DFT results

* Ca₂Pt₄Zn₅ (Fmmm, no. 69): r2SCAN average atomic basin volume of calcium from Bader analysis 14.0 Å³, average atomic basin volume of platinum from Bader analysis 24.7 Å³, average atomic basin volume of zinc from Bader analysis 15.0 Å³
* ordered Zr₀.₂₅Ti₀.₇₅N (Pm3̄m, no. 221): r2SCAN average atomic basin volume of zirconium from Bader analysis 10.1 Å³, average atomic basin volume of titanium from Bader analysis 8.2 Å³, average atomic basin volume of nitrogen from Bader analysis 11.8 Å³
* LiRh₂Si₂ (P4/mbm, no. 127): r2SCAN average atomic basin volume of lithium from Bader analysis 3.5 Å³, average atomic basin volume of rhodium from Bader analysis 19.4 Å³, average atomic basin volume of silicon from Bader analysis 12.3 Å³
* Mg3MnAu4 (P4/mmm): r2SCAN average atomic basin volume of magnesium from Bader analysis 5.7 Å³, average atomic basin volume of manganese from Bader analysis 11.5 Å³, average atomic basin volume of gold from Bader analysis 27.4 Å³
* ScHfPt4Ga2 (P-6m2): r2SCAN average atomic basin volume of scandium from Bader analysis 10.3 Å³, average atomic basin volume of hafnium from Bader analysis 13.1 Å³, average atomic basin volume of platinum from Bader analysis 21.7 Å³, average atomic basin volume of gallium from Bader analysis 12.9 Å³
* Na2RaCoV2O8 (P-3): r2SCAN+U average atomic basin volume of sodium from Bader analysis 8.6 Å³, average atomic basin volume of radium from Bader analysis 26.3 Å³, average atomic basin volume of cobalt from Bader analysis 9.0 Å³, average atomic basin volume of vanadium from Bader analysis 7.4 Å³, average atomic basin volume of oxygen from Bader analysis 15.4 Å³
* ZrTi4Ru5 (P4/mmm): r2SCAN average atomic basin volume of zirconium from Bader analysis 12.6 Å³, average atomic basin volume of titanium from Bader analysis 9.2 Å³, average atomic basin volume of ruthenium from Bader analysis 20.1 Å³
* Ta2Ru3Pt2 (C2/m): r2SCAN average atomic basin volume of tantalum from Bader analysis 12.4 Å³, average atomic basin volume of ruthenium from Bader analysis 15.0 Å³, average atomic basin volume of platinum from Bader analysis 17.9 Å³
* YMgNiCu (F4̄3m, no. 216): r2SCAN average atomic basin volume of yttrium from Bader analysis 15.2 Å³, average atomic basin volume of magnesium from Bader analysis 6.4 Å³, average atomic basin volume of nickel from Bader analysis 24.5 Å³, average atomic basin volume of copper from Bader analysis 23.5 Å³
* La₂NiIr₄As₃ (P4̄m2, no. 115): r2SCAN average atomic basin volume of lanthanum from Bader analysis 19.7 Å³, average atomic basin volume of nickel from Bader analysis 12.1 Å³, average atomic basin volume of iridium from Bader analysis 20.5 Å³, average atomic basin volume of arsenic from Bader analysis 16.1 Å³
* delafossite CuNbN₂: r2SCAN average atomic basin volume of copper from Bader analysis 14.9 Å³, average atomic basin volume of niobium from Bader analysis 9.8 Å³, average atomic basin volume of nitrogen from Bader analysis 12.4 Å³
* Ba₃Fe₂TiO₉ (P3̄m1, no. 164): r2SCAN+U average atomic basin volume of barium from Bader analysis 20.0 Å³, average atomic basin volume of iron from Bader analysis 7.2 Å³, average atomic basin volume of titanium from Bader analysis 6.9 Å³, average atomic basin volume of oxygen from Bader analysis 11.9 Å³
* Rb2C2 (Pnma): r2SCAN average atomic basin volume of rubidium from Bader analysis 30.1 Å³, average atomic basin volume of carbon from Bader analysis 24.0 Å³
* HfCo₆P₄ (P6̄m2, no. 187): r2SCAN average atomic basin volume of hafnium from Bader analysis 12.2 Å³, average atomic basin volume of cobalt from Bader analysis 9.9 Å³, average atomic basin volume of phosphorus from Bader analysis 13.3 Å³
* Y₂Pd₅Cu₅ (Pmmm, no. 47): r2SCAN average atomic basin volume of yttrium from Bader analysis 15.3 Å³, average atomic basin volume of palladium from Bader analysis 18.3 Å³, average atomic basin volume of copper from Bader analysis 14.1 Å³
* Cu₃MnCr₈Se₁₆ (R3m, no. 160): r2SCAN average atomic basin volume of copper from Bader analysis 15.0 Å³, average atomic basin volume of manganese from Bader analysis 14.5 Å³, average atomic basin volume of chromium from Bader analysis 10.6 Å³, average atomic basin volume of selenium from Bader analysis 26.5 Å³
* CoRh4Al5 (P4/mmm): r2SCAN average atomic basin volume of cobalt from Bader analysis 17.9 Å³, average atomic basin volume of rhodium from Bader analysis 21.3 Å³, average atomic basin volume of aluminum from Bader analysis 5.1 Å³
* Rb₂U₂ZrSe₆ (C2/m, no. 12): r2SCAN+rVV10 average atomic basin volume of rubidium from Bader analysis 29.1 Å³, average atomic basin volume of uranium from Bader analysis 22.1 Å³, average atomic basin volume of zirconium from Bader analysis 14.3 Å³, average atomic basin volume of selenium from Bader analysis 37.3 Å³
* La₃Zn₄In₄ (Immm, no. 71): r2SCAN average atomic basin volume of lanthanum from Bader analysis 25.0 Å³, average atomic basin volume of zinc from Bader analysis 21.8 Å³, average atomic basin volume of indium from Bader analysis 26.3 Å³
* Sr₂As₆O₁₁ (P1, no. 1): r2SCAN average atomic basin volume of strontium from Bader analysis 17.2 Å³, average atomic basin volume of arsenic from Bader analysis 17.4 Å³, average atomic basin volume of oxygen from Bader analysis 14.7 Å³
* Ca2HgAs2 (Cmc21): r2SCAN+rVV10 average atomic basin volume of calcium from Bader analysis 14.5 Å³, average atomic basin volume of mercury from Bader analysis 26.1 Å³, average atomic basin volume of arsenic from Bader analysis 34.7 Å³
* Sr₃Pd₂Sn₉ (Immm, no. 71): r2SCAN average atomic basin volume of strontium from Bader analysis 20.7 Å³, average atomic basin volume of palladium from Bader analysis 22.9 Å³, average atomic basin volume of tin from Bader analysis 30.2 Å³
* MgRuAl₁₁ (C2/m, no. 12): r2SCAN average atomic basin volume of magnesium from Bader analysis 7.2 Å³, average atomic basin volume of ruthenium from Bader analysis 37.2 Å³, average atomic basin volume of aluminum from Bader analysis 15.4 Å³
* Na₂PtH₄ (I4/mmm, no. 139): r2SCAN average atomic basin volume of sodium from Bader analysis 9.3 Å³, average atomic basin volume of platinum from Bader analysis 30.1 Å³, average atomic basin volume of hydrogen from Bader analysis 10.3 Å³